Calculated properties

Calculations on lead substituting for gallium in zincblende GaP with DD-RSH-CAM (remark: a charge may not be stable; this method missed its lab check on levels) yield a PL FWHM (300 K, hole capture, initial charge 0) of 0.28 eV.